chalcopyrite GaAgSe<sub>2</sub> (I-42d) by r2SCAN+D3(BJ) (remark: doubtful) => average high-frequency dielectric constant 7.735, orientationally averaged refractive index in the long-wavelength limit 2.781 [expt.: electronic permittivity 6.8 (chalcopyrite), refractive index 2.6 (chalcopyrite, mid-infrared)]
Hf2IrNi3 (R-3m) by PET-OMat-S (machine-learned potential) => Hill-averaged shear modulus G<sub>H</sub> 82.03 GPa, VRH Young's modulus 216.6 GPa, C11 322.5 GPa, C12 149.8 GPa, C13 143.5 GPa, C33 289.6 GPa
AlZn<sub>2</sub>Cu (I-4m2) by r2SCAN+SOC => N(E) within ~0.2 eV of E<sub>F</sub> 0.302 states/eV per atom, Fermi-surface average of v<sub>F</sub> 11.19 10⁵ m/s
Zr<sub>2</sub>N<sub>2</sub>O (I4/mmm) by vdW-DF3-opt1 (remark: doubtful) => m<sub>e</sub>* 0.34 mₑ
Ag<sub>2</sub>TeI<sub>4</sub> (I4/m), -1.6% (100) biaxial strain by MACE-MPA-0 (machine-learned potential) => elastic strain energy 1.361 meV per atom, mean biaxial stress (tension positive) -0.351 GPa
C40 CrSi<sub>2</sub>, -1% (0001) biaxial strain by DFT (PBEsol) => theoretical min. direct gap 0.581 eV [expt.: unstrained CrSi2 (P6222): smallest direct gap 0.67 eV (optical absorption)]
A15 PdTi<sub>3</sub> by PET-OMAD-S (machine-learned potential) => Hill-averaged shear modulus G<sub>H</sub> 55.00 GPa, VRH Young's modulus 144.9 GPa, C11 207.4 GPa, C12 95.04 GPa, C44 54.21 GPa, polycrystalline Poisson's ratio ν (Hill average) 0.318
ordered Mo<sub>0.75</sub>W<sub>0.25</sub>Se<sub>3</sub> (P-1) by DFT (PBEsol) => N(E) within ~0.4 eV of E<sub>F</sub> 0.467 states/eV per atom, Hill-averaged shear modulus G<sub>H</sub> 47.39 GPa, VRH Young's modulus 113.1 GPa, polycrystalline Poisson's ratio ν (Hill average) 0.194, v<sub>L</sub> (polycrystal) 4.308 km/s, transverse acoustic velocity v<sub>T</sub> in polycrystalline form 2.656 km/s
Sn<sub>2</sub>CdMgO<sub>6</sub> (Pm) by DFT (r2SCAN) => m<sub>e</sub>* 0.29 mₑ
RhV (Cmmm), +0.8% uniaxial deformation along [001] by hybrid DFT (HSE06) => lowest zone-centre optic mode frequency (negative when imaginary) 154.3 1/cm
RhPt (P4/mmm) by DFT (r2SCAN) (remark: doubtful) => Fermi-surface average of v<sub>F</sub> 3.996 10⁵ m/s
ordered Sc<sub>0.75</sub>In<sub>0.25</sub>N (Pmmm) by PET-OMat-S+D3(BJ) (machine-learned potential) => V/N 11.6 Å³ per atom